formula & system & functional & remark & result \\
\hline
hydroxylated α-Al2O3(0001) with 15.3 bridging OH per nm² & reaction O-H* + Ta(NtBu)(NMe2)3 → O-Ta(NtBu)(NMe2)2* + HNMe2 (first ligand exchange), 1.37 nm² supercell & HSE06-D3(BJ)//r2SCAN+rVV10 & - & theoretical gap of the thin slab with its surface states (before the step) 5.60 eV; highest occupied level of the slab (before the step, relative to vacuum) -6.36 eV; lowest unoccupied level of the slab (before the step, relative to vacuum) -0.76 eV; theoretical gap of the thin slab with its surface states (at the transition state) 4.38 eV \\
a-Si2N2O (1.7 NH2 nm⁻², 3.4 OH nm⁻², 3.4 NH nm⁻²) & etch step (*NH)(*O)SiF2 + HF(g) → (*NH)SiF3 + *OH (HF breaking the Si-O back bond, with a neighbouring group of the surface as the proton's relay; once the site has reacted with 1 HF), Si centre, initial d(Si–F) = 1.58, 1.60 Å, d(Si–O) = 1.62 Å, d(Si–N) = 1.68 Å, breaking the bond initially 1.62 Å long, 1.18 nm² cell & HSE06-D3(BJ)//r2SCAN+rVV10 & its edge-sharing tetrahedra may be unusually reactive; one patch of a glass that a learned potential made; one site of one small amorphous model; the surface is metastable, as it has a lower form & theoretical gap of the thin slab with its surface states (with the products adsorbed) 5.09 eV \\
AlN(10-10) passivated with a single OH on every outermost Al and a single H on every outermost N & etch step *Al + *NH2 + HCl(g) → *Al-Cl + NH3(g) (HCl turning NH2 into NH3; once the site has reacted with 1 HCl), 0.93 nm² surface cell & HSE06-D3(BJ)//r2SCAN+rVV10 & the surface is metastable, as it has a lower form & theoretical gap of the thin slab with its surface states (before the step) 5.81 eV; highest occupied level of the slab (before the step, relative to vacuum) -7.86 eV; lowest unoccupied level of the slab (before the step, relative to vacuum) -2.05 eV \\
Si(110), with one H on each top Si atom & etch step (*Si)(*SiH)2Si(OH) + H2O2(g) → (*Si)(*SiH)Si(OH)2 + *SiH(OH) (H2O2 breaking the Si-Si chain bond), 1.25 nm² cell & HSE06-D3(BJ)//r2SCAN+rVV10 & its k-points omit Γ, so the gap may be too wide & theoretical gap of the thin slab with its surface states (before the step) 2.51 eV; highest occupied level of the slab (before the step, relative to vacuum) -5.63 eV; lowest unoccupied level of the slab (before the step, relative to vacuum) -3.12 eV; theoretical gap of the thin slab with its surface states (after the step, with any gaseous product gone) 2.49 eV; highest occupied level of the slab (after the step, with any gaseous product gone, relative to vacuum) -5.39 eV; lowest unoccupied level of the slab (after the step, with any gaseous product gone, relative to vacuum) -2.91 eV \\
H-terminated Si0.5Ge0.5(100)-(2×1) with one H per dimer atom & etch step (*Ge)(*Si)Ge(OH)2 + H2O(g) → (*Si)Ge(OH)3 + *GeH (H2O breaking the Ge-Ge back bond; once the site has reacted with 1 H2O), the Ge whose 2.44 Å bond is severed, initially bonded to O (1.79, 1.80 Å), Si (2.40 Å) and Ge (2.44 Å), simulation cell of 1.22 nm² & HSE06-D3(BJ)//r2SCAN+rVV10 & its k-points omit Γ, so the gap may be too wide; one random arrangement of the alloy & theoretical gap of the thin slab with its surface states (before the step) 2.09 eV; highest occupied level of the slab (before the step, relative to vacuum) -5.30 eV; lowest unoccupied level of the slab (before the step, relative to vacuum) -3.21 eV; theoretical gap of the thin slab with its surface states (at the transition state) 1.94 eV; theoretical gap of the thin slab with its surface states (with the products adsorbed) 2.21 eV \\
Ge(111) with a monolayer of H (one on each outermost Ge atom) & etch step (*Ge)3Ge(OCH3) + H2O(g) → (*Ge)2Ge(OCH3)(OH) + *GeH (H2O breaking the Ge-Ge back bond), 1.25 nm² surface cell & HSE06-D3(BJ)//r2SCAN+rVV10 & its k-points omit Γ, so the gap may be too wide & theoretical gap of the thin slab with its surface states (before the step) 1.82 eV; highest occupied level of the slab (before the step, relative to vacuum) -4.85 eV; lowest unoccupied level of the slab (before the step, relative to vacuum) -3.03 eV; theoretical gap of the thin slab with its surface states (at the transition state) 1.79 eV; theoretical gap of the thin slab with its surface states (with the products adsorbed) 1.81 eV \\
fluorinated (111)-oriented bixbyite Y2O3 surface with 3.1 × 10¹⁴ bridging F atoms/cm² & etch step *YF + HCl(g) → *YF-Cl + H (on 1 O), where Cl is shared with Y and Y (HCl splitting its H-Cl bond), at a site with one Y that starts bonded to O at 2.21, O at 2.27, O at 2.30, O at 2.32, O at 2.34 and F at 2.40 Å, 1.94 nm² cell & HSE06-D3(BJ)//r2SCAN+rVV10 & - & theoretical gap of the thin slab with its surface states (before the step) 5.15 eV; highest occupied level of the slab (before the step, relative to vacuum) -6.79 eV; lowest unoccupied level of the slab (before the step, relative to vacuum) -1.63 eV; theoretical gap of the thin slab with its surface states (with the products adsorbed) 5.20 eV \\
uncovered GaAs (110) crystal face & etch step *AsH2 + *AsH → *As + AsH3(g) (AsH3 forming from AsH2 and a neighbouring AsH; once the site has reacted with 3 HCl), 1.35 nm² surface cell & HSE06-D3(BJ)//r2SCAN+rVV10 & its k-points omit Γ, so the gap may be too wide & theoretical gap of the thin slab with its surface states (at the transition state) 2.02 eV \\
hydroxylated (010) surface of β-Ga2O3, with terminal and bridging OH at 5.8 and 5.8 nm⁻² respectively & etch step *Ga + *OH + HI(g) → *Ga-I + H2O(g) (HI turning OH into H2O), 1.37 nm² surface cell & HSE06-D3(BJ)//r2SCAN+rVV10 & the saddle covers only a later part of the step & theoretical gap of the thin slab with its surface states (at the transition state) 2.91 eV \\
hydroxylated wurtzite ZnO(0001) facet with bridging OH groups at a density of 5.6 per square nanometre & reaction O-H* + O-ZnMe* → (O)2Zn* + CH4 (later ligand exchange; following O-H* + ZnMe2 → O-ZnMe* + CH4; the grafted Zn is bonded to one O and one OH of the surface), 1.08 nm² supercell & HSE06-D3(BJ)//r2SCAN+rVV10 & may be largely strain; the polar slab has an unscreened field & theoretical gap of the thin slab with its surface states (after the step, with any gaseous product gone) 2.71 eV; highest occupied level of the slab (after the step, with any gaseous product gone, relative to vacuum) -5.75 eV; lowest unoccupied level of the slab (after the step, with any gaseous product gone, relative to vacuum) -3.04 eV \\
uncovered MgO (100) crystal face & etch step PF3(g) → F (on 2 Mg) + PF2 (on 2 Mg and 1 O), with the surface's Mg-O parted (PF3 breaking its P-F bond), 1.41 nm² surface cell & HSE06-D3(BJ)//r2SCAN+rVV10 & the saddle covers only a later part of the step; the saddle may be that of another motion & theoretical gap of the thin slab with its surface states (at the transition state) 4.81 eV \\
α-cristobalite SiO2(101) surface with 4.9 single silanol groups/nm² & reaction B-O-H* + InMe3 → B-O-InMe2* + CH4 (next cycle's ligand exchange; following O-H* + BCl3 → O-BCl2* + HCl and then O-BCl2* + H2O → O-BCl(OH)* + HCl and then O-BCl(OH)* + H2O → O-B(OH)2* + HCl; the grafted B is bonded to one O of the surface), 1.63 nm² supercell & HSE06-D3(BJ)//r2SCAN+rVV10 & - & theoretical gap of the thin slab with its surface states (before the step) 7.70 eV; highest occupied level of the slab (before the step, relative to vacuum) -8.98 eV; lowest unoccupied level of the slab (before the step, relative to vacuum) -1.28 eV; theoretical gap of the thin slab with its surface states (at the transition state) 5.77 eV \\